Calculated properties

r2SCAN+SOC run on LaPd4In2 (I4/mmm), (101) surface, 13.1 Å film finished: electronic density of states near the Fermi level (within about 0.2 eV) = 0.452 states/eV per atom